Simulation summary

We ran DFT (PBEsol) on cubic perovskite cesium tin tribromide (+2.4% (001) biaxial strain, out-of-plane dimension fixed) (remark: doubtful) and found that its energy relative to the unstrained cell is 7.391 meV/atom. We ran DFT (PBE) on HfMg4SiO8 in C2/m (uniaxially strained by -2% along [010]) and found that its energy relative to the unstrained cell is 2.503 meV/atom and its uniaxial stress, positive in tension is -3.504 GPa. We ran DFT (PBEsol) on CdLi2SiTe4 in I-4 ([100]–[001] shear strain: +6.75%) (remark: doubtful: it includes the strain energy of another functional's geometry) and found that its energy relative to the unstrained cell is 6.485 meV/atom. We ran DFT (PBE) on ZnMgO2 in R-3m (uniaxially strained by -2% along [1-100]) and found that its energy relative to the unstrained cell is 3.281 meV/atom and its uniaxial stress, positive in tension is -5.027 GPa. We ran MACE-MPA-0 (machine-learned potential) on titania in Fd-3m (+2.4% equibiaxial strain in (001)) and found that its energy relative to the unstrained cell is 4.347 meV/atom and its mean in-plane stress, positive in tension is 1.206 GPa. When Cu3BiS3 in R-3 (-0.8% equibiaxial strain in (0001)) is calculated with PET-OMAD-S+D3(BJ) (machine-learned potential), the energy relative to the unstrained cell is 0.873 meV/atom and the mean in-plane stress, positive in tension is -0.997 GPa. When Be3ZnO4 in Amm2 (+2.4% shear strain between [001] and [010]) is calculated with PET-OMAD-S+D3(BJ) (machine-learned potential), the energy relative to the unstrained cell is 0.587 meV/atom and the shear stress is 1.065 GPa. We ran DFT (PBEsol) on zinc-blende SiGe (-0.8% equibiaxial strain in (001)) and found that its energy relative to the unstrained cell is 1.386 meV/atom and its mean in-plane stress, positive in tension is -1.245 GPa. When TaWC2 in P4/mmm (-0.75% biaxial strain in the (001) plane) is calculated with DFT (PBEsol) (remark: doubtful), the energy relative to the unstrained cell is 3.636 meV/atom. We ran r2SCAN meta-GGA on K2Zn6O7 in P42/mnm (+1.5% biaxial strain in the (100) plane, other dimensions held) and found that its energy relative to the unstrained cell is 1.640 meV/atom and its mean in-plane stress, positive in tension is 2.765 GPa. We ran DFT-LDA on ScBa2NbO6 in P4/mmm (+1.6% biaxial strain in the (001) plane) and found that its energy relative to the unstrained cell is 7.686 meV/atom and its mean in-plane stress, positive in tension is 5.745 GPa. We ran AM05 on Al3P2As in Imm2 (+2% uniaxial strain along [001]) and found that its energy relative to the unstrained cell is 2.156 meV/atom and its uniaxial stress, positive in tension is 1.662 GPa. We ran PET-MAD-S 1.6 (machine-learned potential) on GaInPSb in P3m1 (-1% equibiaxial strain in (0001)) and found that its energy relative to the unstrained cell is 1.520 meV/atom and its mean in-plane stress, positive in tension is -0.930 GPa. When V5B2Si in I4/mcm (+2.4% uniaxial strain along [100], other dimensions held) is calculated with r2SCAN meta-GGA (remark: doubtful), the energy relative to the unstrained cell is 9.555 meV/atom. We ran PET-OMat-S (machine-learned potential) on Fe2CeDySi2 in P4mm (-1% equibiaxial strain in (001)) and found that its energy relative to the unstrained cell is 2.301 meV/atom and its mean in-plane stress, positive in tension is -2.062 GPa. We ran DFT-LDA on Sn3S5Se in P3m1 (-0.75% equibiaxial strain in (0001)) and found that its energy relative to the unstrained cell is 1.148 meV/atom and its mean in-plane stress, positive in tension is -1.140 GPa.